When ordered Mg0.4Zn0.6O [C2, monoclinic] is calculated with PBEsol, the bulk modulus K is 134 GPa. We ran SOGGA11 on a neutral Mo-on-Nb antisite in Ti2NbMo5 [I4/mmm] (32-atom cell, from the pure elements) (remark: doubtful: it includes the strain energy of another functional's geometry) and found that its defect formation energy is -0.03 eV. We ran r²SCAN on Au substituting for Ti in geikielite (MgTiO3) [R-3] (1 in 14) and found that its net spin magnetisation per cell is 1 Bohr magnetons and its largest local spin magnetic moment μ_spin is 0.423 Bohr magnetons. We ran rMS-RPBEl on a neutral S-on-Se antisite in a sheet of NbWS3Se (36-atom cell) and found that its near-Fermi-level density of states (DOS, window half-width ≈ 0.4 eV) is 0.412 states/eV per atom.